Calculated properties

SevenNet-0+D3(BJ) (machine-learned potential) gives a neutral Sn vacancy (site 2 of 2) in Sn3GeO8 [Cmmm] (24-atom cell, from the pure elements) a formation energy of 11.9 eV.

PET-OMat-S+D3(BJ) (machine-learned potential) predicts that a neutral missing Lu atom (V_Lu) in potassium lutetium tetrafluoride (KLuF4) [R-3m, #166] (24-atom cell, from the pure elements) has a formation energy of 17.4 eV.

PET-OMat-S (machine-learned potential) gives neutral interstitial Pt (Pt_i) in BaPtSi3 [I4mm, #107] (25-atom cell, from the pure elements) a formation energy of 0.9 eV.

PBEsol gives a neutral vacancy (V_Pd) (site 2 of 2) in dhcp palladium (36-atom cell, from the pure elements) a formation energy of 1.4 eV.

r2SCAN predicts that neutral interstitial N (N_i) in ScGaAlN3 [P3m1, #156] (36-atom cell, from the pure elements) (remark: doubtful: it includes the strain energy of another functional's geometry) has a formation energy of 2.2 eV.

PBE+D3(BJ) gives neutral S on the W site (S_W) (site 2 of 2) in VW2NbS8 [P3m1, #156] (36-atom cell, from the pure elements) a formation energy of 5.5 eV.

PBEsol gives a neutral missing Y atom (V_Y) in YLuF6 [P2/m, #10] (32-atom cell, from the pure elements) a formation energy of 19.1 eV.

PBE predicts that a neutral As vacancy (next to 6 Ag and 3 Ca) in CaAgAs [P31m] (27-atom cell, from the pure elements) has a formation energy of 2.1 eV.